YAG (Y3Al5O12) in Ia-3d, Ni on Y's site
functional: r2SCAN meta-GGA
remark: this charge state isn't settled
distance from the Ni atom to its nearest neighbour, O (charge 0): 2.10 Å
displacement of the Ni atom from the lattice site (charge 0): 0.40 Å

hafnon (hafnium silicate), Ni dopant on a Si site (NiSi)
functional: r2SCAN meta-GGA
remark: this charge state isn't settled
distance from the Ni atom to its nearest neighbour, O (charge 0): 1.75 Å
displacement of the Ni atom from the lattice site (charge 0): 0.00 Å